Calculated properties

Calculations on rhombohedral aluminum carbide ((0001)-plane biaxial strain: +1%) with DFT (PBE) yield a ΔE vs. the undeformed cell of 2.934 meV per atom and a mean in-plane stress (negative in compression) of 3.996 GPa.

With WC, we obtain for Zn₄Te₃S [No. 215] a mixing enthalpy with respect to F4̄3m ZnTe and F4̄3m ZnS of 42.04 meV per atom.

Calculations on InScN₂ [No. 115] ((001)-plane biaxial strain: +1%) with DFT (PBEsol) yield a longitudinal sound velocity v_l (polycrystalline) of 6.112 km/s, a polycrystalline shear wave velocity of 2.901 km/s and an elastic-constant Debye temperature T_D of 395.6 K.

With DFT (PBEsol), we obtain for InAl₂Cu₃O₆ [No. 12] a compression modulus of 164 GPa.

With PET-OMat-S (machine-learned potential), we obtain for SiGe [No. 51] an average volume per atom of 21.9 Å³/atom.

Calculations on AlB₂N₂P [No. 119] with WC yield a calculated minimum vertical band gap of 1.133 eV.

Calculations on antiperovskite La3InN [Pm-3m] with optB88-vdW yield an average DOS within approximately ±0.4 eV of the Fermi level of 0.527 states/eV per atom.

Calculations on Mo₃Ta₂ [No. 166] with DFT (r2SCAN) yield a compression modulus of 247 GPa.